Relaxed structures from a DFT study of an ordered monolayer of the carboxylic acid C5H10O2 (R-COOH → RCOO* + ½ H2, R = butyl) on bare TiC(100)

They can include metastable forms, forms that only their symmetry keeps from distorting, and reference structures, such as a clean host or a free molecule. Many lattices were held, and may come from another functional. Learned potentials proposed many of the starting structures, and made any amorphous part.

A slab (13 C, 9 H, 2 O and 8 Ti atoms), relaxed in rev-vdW-DF2 with the first 8 atoms held:
32
Lattice="-0.8474 4.2368 0 -4.2368 -0.8474 0 0 0 36" pbc="T T F"
Ti -2.118 -0.424 1
C 0 0 1
C -2.542 1.695 1
Ti -0.424 2.118 1
C -2.118 -0.424 3.16
Ti 0 0 3.16
Ti -2.542 1.695 3.16
C -0.424 2.118 3.16
C -4.231 -0.838 5.306
Ti -2.124 -0.42 5.33
Ti -4.652 1.266 5.332
C -2.549 1.687 5.308
C -0.468 2.149 7.434
C -2.932 3.794 7.438
Ti -2.534 1.696 7.535
Ti -0.845 4.228 7.529
O -4.076 -0.473 9.534
O -2.843 1.421 9.571
C -3.636 0.581 10.111
H -0.938 2.245 11.198
C -4.23 0.881 11.463
H -0.291 0.772 11.924
H -3.15 2.691 11.943
C -3.433 1.743 12.436
H -2.491 1.236 12.706
H -0.952 3.374 13.415
C -4.248 2.022 13.701
H -4.553 1.058 14.15
H -2.356 -0.407 14.339
C -3.52 2.857 14.751
H -2.617 2.343 15.118
H -4.167 3.058 15.62

A slab (13 C, 9 H, 2 O and 8 Ti atoms), relaxed in rev-vdW-DF2 with the first 8 atoms held:
32
Lattice="-0.8474 4.2368 0 -4.2368 -0.8474 0 0 0 36" pbc="T T F"
Ti -2.118 -0.424 1
C 0 0 1
C -2.542 1.695 1
Ti -0.424 2.118 1
C -2.118 -0.424 3.16
Ti 0 0 3.16
Ti -2.542 1.695 3.16
C -0.424 2.118 3.16
Ti -4.657 1.277 5.331
C -2.55 1.701 5.308
C -5.075 3.384 5.306
Ti -2.972 3.805 5.333
C -2.087 -0.378 7.435
C -0.443 2.086 7.437
Ti -2.541 1.686 7.536
Ti -0.856 4.232 7.534
O -4.701 3.24 9.542
O -2.81 2.007 9.565
C -3.622 2.833 10.099
H -1.857 0.186 10.954
C -3.228 3.539 11.371
H -3.295 -0.308 11.845
H -1.676 2.106 11.841
C -2.321 2.827 12.374
H -1.636 3.571 12.815
H -3.721 1.341 13.103
C -3.083 2.144 13.511
H -3.779 2.878 13.96
H -1.444 0.872 14.203
C -2.176 1.59 14.608
H -1.607 2.4 15.095
H -2.757 1.072 15.388

A slab (13 C, 9 H, 2 O and 8 Ti atoms), relaxed in rev-vdW-DF2 with the first 8 atoms held:
32
Lattice="-0.8474 4.2368 0 -4.2368 -0.8474 0 0 0 36" pbc="T T F"
Ti -2.118 -0.424 1
C 0 0 1
C -2.542 1.695 1
Ti -0.424 2.118 1
C -2.118 -0.424 3.16
Ti 0 0 3.16
Ti -2.542 1.695 3.16
C -0.424 2.118 3.16
C -2.536 1.704 5.306
Ti -0.43 2.122 5.331
Ti -2.958 3.808 5.332
C -0.853 4.229 5.309
C -2.16 -0.394 7.436
C -4.625 1.253 7.438
Ti -4.229 -0.846 7.541
Ti -2.54 1.687 7.527
O -2.366 2.063 9.524
O -1.143 3.962 9.586
C -1.909 3.096 10.125
C -2.392 3.292 11.544
H -1.901 0.097 11.633
H -3.259 2.63 11.648
H -0.76 2.102 12.36
C -1.379 2.972 12.655
H -4.925 2.973 12.791
H -2.767 1.805 13.811
C -2.087 2.66 13.974
H -2.735 3.514 14.25
H -0.473 1.499 14.87
C -1.139 2.341 15.128
H -4.738 2.357 15.376
H -1.694 2.061 16.037

A slab (30 C, 18 H, 4 O and 20 Ti atoms), relaxed in rev-vdW-DF2 with the first 20 atoms held:
72
Lattice="0 11.0156 0 -4.2368 -0.8474 0 0 0 36" pbc="T T F"
Ti -2.118 -0.424 1
C 0 0 1
C -2.542 1.695 1
Ti -0.424 2.118 1
Ti -2.966 3.813 1
C -0.847 4.237 1
C -3.39 5.931 1
Ti -1.271 6.355 1
Ti -3.813 8.05 1
C -1.695 8.474 1
C -2.118 -0.424 3.16
Ti 0 0 3.16
Ti -2.542 1.695 3.16
C -0.424 2.118 3.16
C -2.966 3.813 3.16
Ti -0.847 4.237 3.16
Ti -3.39 5.931 3.16
C -1.271 6.355 3.16
C -3.813 8.05 3.16
Ti -1.695 8.474 3.16
C -4.231 -0.838 5.304
Ti -2.126 -0.407 5.324
C -2.549 1.685 5.309
Ti -0.419 2.11 5.335
Ti -2.965 3.819 5.332
C -0.856 4.242 5.306
C -3.381 5.926 5.3
Ti -1.272 6.337 5.321
Ti -3.811 8.051 5.305
C -1.693 8.476 5.304
C -0.473 2.148 7.439
C -2.992 3.774 7.436
C -1.243 6.411 7.44
Ti -1.683 8.476 7.376
Ti -2.551 1.703 7.535
Ti -0.858 4.223 7.528
Ti -3.393 5.942 7.531
C -3.805 8.056 7.476
Ti -4.226 10.152 7.55
C -2.072 10.551 7.452
O -3.033 5.755 9.538
O -4.054 -0.473 9.552
O -2.841 1.43 9.572
O -1.142 4.52 9.563
C -3.615 0.584 10.128
C -2.007 5.266 10.127
H -0.851 7.541 10.843
H -0.947 2.141 11.236
H -2.576 7.701 11.227
C -4.188 0.879 11.489
C -1.773 5.715 11.549
C -1.629 7.246 11.573
H -3.232 2.781 11.836
H -0.864 5.229 11.933
H -0.147 0.77 11.998
H -2.63 5.408 12.177
H -0.4 9.624 12.153
C -3.449 1.853 12.398
H -2.478 1.428 12.702
H -2.088 9.793 12.678
C -1.258 7.794 12.949
C -1.124 9.316 12.926
H -1.029 3.399 13.322
H -0.304 7.342 13.281
C -0.046 3.014 13.642
H -2.018 7.489 13.693
H -0.785 9.716 13.895
H -3.425 4.122 14.097
H -0.256 2.07 14.181
C -3.638 3.165 14.602
H -2.687 2.784 15.004
H -0.064 4.228 15.455

A slab (30 C, 18 H, 4 O and 20 Ti atoms), relaxed in rev-vdW-DF2 with the first 20 atoms held:
72
Lattice="5.9315 3.3894 0 -3.3894 5.9315 0 0 0 36" pbc="T T F"
C 0 0 1
Ti -0.424 2.118 1
C 1.695 2.542 1
Ti 3.813 2.966 1
C -0.847 4.237 1
Ti 1.271 4.66 1
C 3.389 5.084 1
Ti -1.271 6.355 1
C 0.847 6.779 1
Ti 2.966 7.202 1
Ti 0 0 3.16
C -0.424 2.118 3.16
Ti 1.695 2.542 3.16
C 3.813 2.966 3.16
Ti -0.847 4.237 3.16
C 1.271 4.66 3.16
Ti 3.389 5.084 3.16
C -1.271 6.355 3.16
Ti 0.847 6.779 3.16
C 2.966 7.202 3.16
Ti -0.444 2.112 5.32
C 1.695 2.542 5.293
Ti 3.832 2.972 5.321
C 5.923 3.386 5.306
C -0.851 4.246 5.307
Ti 1.264 4.679 5.32
C 3.399 5.088 5.305
Ti -1.265 6.336 5.321
C 0.851 6.771 5.305
Ti 2.966 7.204 5.34
C -0.396 2.154 7.432
Ti 1.694 2.542 7.357
C 3.788 2.93 7.442
C 1.311 4.633 7.431
C -1.302 6.383 7.442
Ti 0.007 0.009 7.545
Ti -0.84 4.231 7.549
Ti 3.379 5.074 7.541
Ti 0.837 6.79 7.538
C 2.97 7.211 7.493
O 0.656 6.428 9.548
O 5.648 3.706 9.573
O -0.523 4.502 9.58
O 3.715 4.874 9.556
C 4.737 4.384 10.149
C 0.186 5.404 10.144
H 1.034 1.768 11.541
H 2.277 6.477 11.525
C 4.863 4.667 11.629
C 0.542 5.206 11.601
H 1.065 4.231 11.651
H 4.444 5.674 11.791
H -2.687 6.07 12.133
C 0.35 1.184 12.186
H 4.191 3.964 12.16
H -0.396 5.072 12.17
C 1.416 6.307 12.195
H 0.852 7.258 12.206
C 0.421 1.706 13.622
H 2.548 2.182 13.606
H 0.072 2.755 13.641
H 2.479 5.03 13.576
C 1.9 5.972 13.606
H 3.632 7.297 13.569
C 1.823 1.623 14.222
C 2.758 7.084 14.209
H -0.289 1.14 14.255
H 1.034 5.775 14.264
H -1.22 6.509 14.274
H 2.181 8.02 14.3
H 1.857 2.04 15.241
H 3.131 6.818 15.21

A slab (30 C, 18 H, 4 O and 20 Ti atoms), relaxed in rev-vdW-DF2 with the first 20 atoms held:
72
Lattice="0 11.0156 0 -4.2368 -0.8474 0 0 0 36" pbc="T T F"
Ti -2.118 -0.424 1
C 0 0 1
C -2.542 1.695 1
Ti -0.424 2.118 1
Ti -2.966 3.813 1
C -0.847 4.237 1
C -3.39 5.931 1
Ti -1.271 6.355 1
Ti -3.813 8.05 1
C -1.695 8.474 1
C -2.118 -0.424 3.16
Ti 0 0 3.16
Ti -2.542 1.695 3.16
C -0.424 2.118 3.16
C -2.966 3.813 3.16
Ti -0.847 4.237 3.16
Ti -3.39 5.931 3.16
C -1.271 6.355 3.16
C -3.813 8.05 3.16
Ti -1.695 8.474 3.16
Ti -2.119 -0.423 5.304
C 0 0.001 5.304
C -2.536 1.704 5.304
Ti -0.43 2.137 5.322
Ti -2.958 3.808 5.334
C -0.851 4.23 5.306
C -3.386 5.938 5.307
Ti -1.279 6.361 5.334
Ti -3.807 8.032 5.322
C -1.702 8.465 5.302
Ti 0 0.001 7.374
C -0.38 2.077 7.445
C -3.001 3.843 7.443
C -1.239 6.33 7.443
C -3.867 8.09 7.437
C -2.119 -0.42 7.471
Ti -2.532 1.681 7.547
Ti -0.841 4.248 7.526
Ti -3.39 5.92 7.536
Ti -1.7 8.485 7.535
O -1.052 3.897 9.528
O -2.292 2.012 9.58
O -3.247 6.311 9.557
O -2.032 8.214 9.559
C -1.647 2.959 10.149
C -2.827 7.38 10.114
H -0.243 8.853 11.155
C -3.444 7.739 11.445
H -2.537 9.693 11.513
C -1.541 2.951 11.659
H -0.429 4.798 11.775
H -0.695 2.277 11.906
H -2.166 4.984 11.995
H -2.446 2.473 12.07
H -3.542 6.822 12.052
C -2.812 8.89 12.221
C -1.309 4.337 12.259
H -1.874 8.554 12.697
H -0.449 10.633 12.786
C -3.757 9.454 13.283
H -2.856 0.42 13.398
C -1.122 4.314 13.776
H -0.022 6.192 13.91
H -0.258 3.671 14.029
H -4.056 8.648 13.981
C -3.163 -0.397 14.074
H -1.775 6.365 14.145
H -2.002 3.843 14.253
C -0.91 5.713 14.355
H -2.272 10.309 14.642
H -3.893 0.016 14.789
H -0.766 5.688 15.447

A slab (17 C, 9 H, 2 O and 12 Ti atoms), relaxed in rev-vdW-DF2 with the first 12 atoms held:
40
Lattice="-3.3894 5.9315 0 -4.2368 -0.8474 0 0 0 36" pbc="T T F"
Ti -2.118 -0.424 1
C 0 0 1
Ti -4.66 1.271 1
C -2.542 1.695 1
C -5.084 3.389 1
Ti -2.966 3.813 1
C -2.118 -0.424 3.16
Ti 0 0 3.16
C -4.66 1.271 3.16
Ti -2.542 1.695 3.16
Ti -5.084 3.389 3.16
C -2.966 3.813 3.16
C -4.233 -0.84 5.307
Ti -2.125 -0.408 5.326
Ti -4.653 1.254 5.325
C -2.547 1.685 5.305
C -5.084 3.389 5.305
Ti -2.966 3.814 5.303
C -4.706 1.308 7.442
Ti -5.082 3.389 7.376
Ti -2.542 1.708 7.531
C -2.965 3.818 7.482
C -5.473 5.465 7.453
Ti -3.378 5.911 7.545
O -2.816 1.402 9.536
O -4.102 -0.451 9.577
C -3.603 0.585 10.127
H -5.653 2.206 10.804
H -4.125 3.076 11.053
C -4.031 0.963 11.523
C -4.786 2.301 11.483
H -4.666 0.166 11.938
H -6.873 4 12.121
H -3.136 1.065 12.162
H -5.35 4.861 12.407
C -6.009 4.07 12.801
C -5.264 2.74 12.866
H -1.684 2.807 13.295
H -4.398 2.823 13.548
H -6.374 4.392 13.79

A slab (17 C, 9 H, 2 O and 12 Ti atoms), relaxed in rev-vdW-DF2 with the first 12 atoms held:
40
Lattice="-3.3894 5.9315 0 -4.2368 -0.8474 0 0 0 36" pbc="T T F"
Ti -2.118 -0.424 1
C 0 0 1
Ti -4.66 1.271 1
C -2.542 1.695 1
C -5.084 3.389 1
Ti -2.966 3.813 1
C -2.118 -0.424 3.16
Ti 0 0 3.16
C -4.66 1.271 3.16
Ti -2.542 1.695 3.16
Ti -5.084 3.389 3.16
C -2.966 3.813 3.16
Ti -2.119 -0.424 5.303
C 0 0 5.305
Ti -4.669 1.288 5.327
C -2.537 1.705 5.307
C -5.089 3.38 5.306
Ti -2.958 3.796 5.325
Ti 0 0 7.374
C -4.615 1.232 7.448
Ti -2.541 1.681 7.544
Ti -5.095 3.409 7.539
C -3.002 3.851 7.452
C -5.507 5.504 7.476
O -2.269 1.99 9.569
O -5.262 3.026 9.554
C -5.772 2.018 10.144
H -4.612 1.008 11.542
C -5.409 1.777 11.594
H -4.131 3.496 11.734
H -6.527 4.303 11.756
H -2.027 2.147 12.098
C -4.904 3.005 12.346
H -1.337 -0.155 12.744
C -6.002 4.013 12.684
H -4.415 2.674 13.282
H -2.518 4.375 13.328
C -5.464 5.262 13.379
H -2.883 0.045 13.605
H -4.968 5.006 14.33

A slab (17 C, 9 H, 2 O and 12 Ti atoms), relaxed in rev-vdW-DF2 with the first 12 atoms held:
40
Lattice="-3.3894 5.9315 0 -4.2368 -0.8474 0 0 0 36" pbc="T T F"
Ti -2.118 -0.424 1
C 0 0 1
Ti -4.66 1.271 1
C -2.542 1.695 1
C -5.084 3.389 1
Ti -2.966 3.813 1
C -2.118 -0.424 3.16
Ti 0 0 3.16
C -4.66 1.271 3.16
Ti -2.542 1.695 3.16
Ti -5.084 3.389 3.16
C -2.966 3.813 3.16
Ti -2.118 -0.406 5.326
C -0.008 0.006 5.307
Ti -4.662 1.252 5.326
C -2.535 1.688 5.305
C -5.084 3.389 5.304
Ti -2.966 3.814 5.303
Ti -5.083 3.388 7.374
C -5.529 5.453 7.448
C -4.64 1.32 7.45
Ti -2.543 1.715 7.537
C -2.964 3.81 7.48
Ti -3.388 5.914 7.543
O -2.238 1.433 9.541
O -0.355 0.185 9.576
C -1.353 0.741 10.149
H -5.788 2.609 11.16
C -1.545 0.541 11.632
H -2.601 0.254 11.762
H -3.028 2.863 11.902
H -4.31 5.626 11.952
C -1.963 3.069 12.109
H -4.393 1.113 12.518
C -1.245 1.775 12.503
H -6.587 4.213 12.93
C -6.075 3.28 13.206
H -5.018 3.527 13.405
H -1.521 1.512 13.542
H -2.277 3.769 14.153
